Computed values

1. trigonal HfSeS [P3m1, no. 156]: r2SCAN with spin-orbit coupling proportion of conduction band edge spin polarization along one axis, r2SCAN meta-GGA 69 %, spin splitting at the bottom of the conduction band with the r2SCAN meta-GGA 1 meV, r2SCAN spin splitting at the valence band maximum 0.000 meV, r²SCAN valence-band split-off gap Δso 0.386 eV, Rashba coupling strength αR at the bottom of the conduction band in r2SCAN 0.06 eV Å
2. CsCl-type LiPd [Pm-3m, no. 221]: r2SCAN meta-GGA electrical resistivity at 300 K 2.7 μΩ cm
3. tetragonal Ni2PdBe3 intermetallic [P4/mmm, no. 123]: GGA-PBEsol E_form -0.52 eV per atom
4. Y2Bi4O9 [C222]: a calculation of effective masses (r2SCAN on HSE06's structure, without spin-orbit coupling) hole effective mass in the lightest direction 1.72 m_0, hole effective mass in the heaviest direction 5.51 m_0, splitting between the top two valence bands at the VBM 0.28 eV, minimum energy separation to the next conduction band for states near the CBM 1.65 eV, closest approach in energy of the top valence band to the next lower band around the VBM 0.00 eV, splitting between the spin-up and spin-down conduction band minima 0.00 eV
5. PdSbTe [P213]: r2SCAN+rVV10, from the optical spectrum Drude plasma frequency 3.77 eV
6. rhombohedral sodium thallium silver fluoride Na2TlAgF6 [R3, no. 146]: r2SCAN meta-GGA average volume per atom 14.7 A^3/atom
7. ZrCu [P21/m]: r2SCAN meta-GGA E_form -0.13 eV per atom
8. trigonal cesium palladium carbide Cs2PdC2 [P-3m1, no. 164]: r2SCAN+rVV10 calculated EP at the smallest direct gap 2.23 eV
9. KNi3In5 [P6/mmm]: r2SCAN meta-GGA E_form -0.20 eV per atom
10. tetragonal PtGe2O6 [P42/mnm, no. 136], temperature: 300, grain: 20: r2SCAN meta-GGA highest principal lattice thermal conductivity (LTC) at 300 K from an r2SCAN phonon BTE calculation 43.86 W/m-K, r2SCAN-BTE orientationally averaged lattice thermal conductivity at 300 K in the isotopically pure limit 36.97 W/m-K, r2SCAN BTE 4ph share of heat-carrying phonon scattering at T = 300 K 4 %, Λ50 at 300 K (phonon BTE, r2SCAN) 89.7 nm
11. cubic ordered Na0.5Li0.5Au2 [F-43m, no. 216]: r2SCAN meta-GGA total magnetic moment per atom 0.00 Bohr magnetons per atom
12. hexagonal NdPt3Be2 intermetallic [P6/mmm, no. 191]: r2SCAN+rVV10 highest Drude plasma frequency along any direction 7.56 eV, difference between the maximum and minimum plasma frequencies 3.53 eV
13. tetragonal magnesium chromium molybdenum oxide MgCrMoO4 [P-4m2, no. 115]: r2SCAN+U E_form -2.42 eV per atom
14. cubic ordered Ba0.875Ca0.125 [Im-3m, no. 229]: r2SCAN meta-GGA theoretical density 3.37 g cm⁻³, cohesive energy (E_coh) 2.03 eV per atom, D(EF) 1.08 per eV per atom
15. trigonal calcium magnesium copper arsenide Ca3Mg2Cu2As4 [P-3m1, no. 164], temperature: 300: Boltzmann equation in PET-MAD, on a structure that the potential relaxed and DFT didn't κC/(κP + κC) at 300 K (phonon BTE, ML potential) 4 %, τ_4ph⁻¹/τ_tot⁻¹ for heat-carrying phonons at T = 300 K (machine-learned potential, Boltzmann equation) 7 %, phonon MFP at 50% of cumulative κL at 300 K from the Boltzmann transport equation with an MLIP 19.5 nm
16. hexagonal ZrBeGa intermetallic [P-6m2, no. 187]: GGA-PBEsol theoretical density 6.28 g cm⁻³, D(EF) 0.34 per eV per atom